DFT results

the reaction Al(N(CH3)2)(Me-amd)* → Al(N(CH3)2)* + Me-amd* on Al/Rh-terminated RhAl(110) (Me-amd: N,N'-dimethylacetamidinate) was studied in harmonic transition-state theory on RPBE//rev-vdW-DF2, where its log10 of the forward rate constant in s⁻¹ (200 °C) equals -1.2, its log10 of the forward rate constant in s⁻¹ (300 °C) equals 1.2, its log10 of the forward rate constant in s⁻¹ (400 °C) equals 2.8 and its log10 of the backward rate constant in s⁻¹ (300 °C, per site at unit coverages) equals 5.5.
Methoxo(methyl)bis(methylcyclopentadienyl)hafnium adsorbed on a full inhibitor layer of (dimethylamino)trimethylsilane (bound by SiMe3(NMe2) + H* → SiC3H9* + C2H7N; 2.5 per nm²), less one molecule per cell, on amorphous HfO2 film surface with an areal OH density of 6.7/nm² (1.19 nm² supercell) was studied in optB88-vdW//r2SCAN+rVV10 (remark: not checked against measurements; one patch of a glass that a learned potential made), where its molecular adsorption energy (negative if bound) equals -1.42 eV.
Ta_Ni at the (110) APB in nickel monoaluminide [Pm-3m, No. 221] (displacement vector 1/2[1-11], after lateral displacement from the ideal structure) was studied in RPBE on r2SCAN geometries (remark: not checked against measurements), where its segregation energy (on the site nearest the fault plane, negative if bound) equals -0.586 eV.
fluorinated monoclinic-phase ZrO2(-111) in a rearranged configuration with surface fluorine, at an adsorbed HF loading of 0.8/nm² (1.33 nm² surface cell) was studied in r2SCAN+rVV10 (remark: a rebuilt layer, which a real surface needn't reach; from a provisional projection), where its mean F-Zr ICOHP (added F bonded to 2 Zr) equals -3.66 eV and its mean F-Zr bond order ICOBI (added F bonded to 2 Zr) equals 0.41.